tetragonal KAgS in P4/nmm was studied in HSEsol, where its magnetization M equals 0.00 Bohr magnetons per atom. Within r2SCAN, hexagonal Ti₄Fe₃Co₅ in P-6m2 is found to have a magnetization M of 0.82 Bohr magnetons per atom. Within r²SCAN+rVV10, Ca2ScInS4 in Cmmm is found to have a magnetization M of 0.00 Bohr magnetons per atom. monoclinic Cu₃O₄ in C2/m was studied in r²SCAN+rVV10, where its magnetization M equals 0.00 Bohr magnetons per atom. tetragonal chromium mononitride in P4₂/mmc was studied in r2SCAN, where its magnetization M equals 0.00 Bohr magnetons per atom. rhombohedral LiCuMn₂O₆ in R3 was studied in r2SCAN, where its magnetization M equals 0.40 Bohr magnetons per atom. Within PBE0, xenotime-type lutetium orthophosphate is found to have a magnetization M of 0.00 Bohr magnetons per atom. Within r2SCAN, Cs3LaF6 in R-3 is found to have a magnetization M of 0.00 Bohr magnetons per atom. wurtzite-stannite Cu2ZnGeS4 in Pmn21 was studied in r²SCAN+rVV10, where its magnetization M equals 0.00 Bohr magnetons per atom. PdAs2 in Pa-3 was studied in r2SCAN, where its magnetization M equals 0.00 Bohr magnetons per atom. cubic calcium bromide chloride in F-43m was studied in PBE, where its magnetization M equals 0.00 Bohr magnetons per atom. Within r²SCAN+rVV10, rhombohedral zinc(II) hydroxide in R-3m is found to have a magnetization M of 0.00 Bohr magnetons per atom. Within r2SCAN, takedaite (tricalcium diborate) is found to have a magnetization M of 0.00 Bohr magnetons per atom. Within r²SCAN+rVV10, orthorhombic Rb₂NiP₂ in Cmcm is found to have a magnetization M of 0.12 Bohr magnetons per atom. Within r2SCAN, Ba6Cr5SiO16 in R3 (remark: the magnetic order is undecided) is found to have a magnetization M of 0.00 Bohr magnetons per atom. Within HSE06+D3, tetragonal Ba₃Lu₂O₅Cl₂ in I4/mmm is found to have a magnetization M of 0.00 Bohr magnetons per atom.